We ran vdW-DF2 on HfNbSe3Te [P3m1] and found that its computed band gap is 0.0 eV. We ran HISS+SOC on CsHg [Pm-3m] and found that its computed band gap is 0.0 eV. When C4H4Cl2 [P-1] (at a pressure of 6 GPa) is calculated with sX-LDA, the computed band gap is 2.5 eV. We ran r2SCAN+rVV10 on RuO2 [P4_2/mnm] ((001) biaxial strain, ε = -1%) and found that its computed band gap is 0.0 eV. In experiments on unstrained RuO2 (rutile, P42/mnm), the band gap is 0 eV (metallic, no gap). When Os2B3 [P63/mmc] is calculated with r²SCAN, the computed band gap is 0.0 eV. We ran HSE06@PBE on GeSi7 [Cm] (-0.8% biaxial strain in the (010) plane) and found that its computed band gap is 1.0 eV. We ran PBEsol on anti-CdI2-type Ti2O (uniaxial strain ∥ [1-100]: -2%) and found that its computed band gap is 0.0 eV. When BaLaP2O8 [P-3m1] (lattice parameters set to BaScP2O8 values) is calculated with HSE06, the computed band gap is 0.0 eV. When Y2S2Se [C2] is calculated with r²SCAN, the computed band gap is 2.0 eV. We ran HSE06 on SiO2 [Cc] (+3% shear strain between [010] and [001]) and found that its computed band gap is 7.4 eV. Measurements on unstrained SiO2 (α-quartz, P3121) find a band gap of 8.9 eV. We ran HSE06+D3(BJ) on C4H20Cl6Ir2O6 [P-1] ((001) biaxial strain, ε = -0.8%) and found that its computed band gap is 3.7 eV. We ran LAK on Be2Ag4SiGeTe8 [Amm2] and found that its computed band gap is 0.0 eV.